| formula | symmetry | case | functional | remark | result | experimental value |
|---|---|---|---|---|---|---|
| HgMg3Te4 | R3m, rhombohedral | temperature: 300, bands: hse06, carriers: electrons, doping: 19 | phonons at Γ and the response to a field (r2SCAN+rVV10) | - | static dielectric constant εs (AMSET input) 9.9; effective polar phonon energy 18 meV | - |
| MoLaGe3 | P63/mmc, hexagonal | - | anisotropic Eliashberg theory in PBEsol | - | Tc (aniso. Eliashberg) 0.5 K | - |
| PtPbSe | Pca21, orthorhombic | - | vdW-DF3-opt2 | - | cell volume per atom 22.3 A^3/atom | - |
| VSb3O7 | P-1, triclinic | - | PBEsol | - | pressure coefficient of the mean refractive index 62.32 10⁻³ per GPa; maximum stress-optic coefficient 19.97 per TPa; maximum acousto-optic figure of merit M2 for longitudinal waves 127.21 10⁻¹⁵ s³/kg; maximum Brillouin figure of merit n⁷p²/(ρv) 1680.8 10⁻⁹ m² s/kg | - |
| FeLa3O6 | Cmc21, orthorhombic | - | r2SCAN+U | - | density 5.94 g/cm3; energy above the convex hull of competing phases 10 meV/atom | - |
| (211)-oriented Zr2Hf3Si4 surface | P41212, tetragonal | - | r2SCAN | - | surface energy σ 2.14 J/m^2 | - |
| BiRhTe | Pca21 | temperature: 300 | r2SCAN+rVV10 | without scattering by electrons | phonon thermal conductivity κph in the direction where it is highest, from the Boltzmann equation with r2SCAN at 300 K 10.86 W/mK; direction-averaged phonon thermal conductivity of the isotopically pure crystal at 300 K from the Boltzmann transport equation with r2SCAN 10.66 W/mK; aa component of the lattice thermal conductivity tensor at 300 K (BTE with r2SCAN force constants) 10.53 W/mK; phonon thermal conductivity along b at 300 K from r²SCAN Boltzmann transport calculations 10.12 W/mK; r2SCAN BTE lattice thermal conductivity along c at 300 K 10.86 W/mK | - |
| Sn3Sr2O8 | C2/m, monoclinic | - | r2SCAN | - | average sound velocity vm 3.18 km/s; max. P-wave velocity VP over all directions 6.20 km/s; minimum acoustic velocity v_min over all propagation directions 2.11 km/s; acoustic impedance Z (polycrystal) 31.5 MRayl; minimum lattice thermal conductivity at 300 K (Cahill model) 0.92 W/mK | - |
| Hf4GaSi | P4/mcc | (332) surface | r2SCAN | - | surface energy σ 2.20 J/m^2 | - |
| Al2SbAs | I-42d, tetragonal | - | HSE06+D3 | - | cell volume per atom 24.9 A^3/atom | - |
| CaTa2O6 | Pnma | - | HSE06 | - | calculated energy gap 5.11 eV | CaTa2O6 (phase not stated): band gap = 4.0 eV |
| PuPd8 | I4/mmm | - | r2SCAN, with independent particles | - | film k at 193 nm 1.80; refractive index n of the film at 193 nm 1.09; film thickness required to reach an optical density of 3 at 193 nm 62 nm | - |
| Ge2Te3 | P-31m, trigonal | - | vdW-DF3-opt2 | - | cell volume per atom 29.3 A^3/atom | - |
| Co2Ge3 | C2/c, monoclinic | - | r2SCAN | - | density 7.61 g/cm3; energy above the convex hull of competing phases 99 meV/atom; energy of cohesion 4.20 eV atom⁻¹; electronic density of states at the Fermi level N(EF) 0.34 per eV per atom | - |
| Sn3SrTe4 | R-3m, rhombohedral | - | r2SCAN+rVV10 | - | density 5.97 g/cm3; energy of cohesion 3.49 eV atom⁻¹ | - |
| Hf4MoIr3 | I4/mmm | (103) surface | r2SCAN | - | vacuum work function 3.59 eV | - |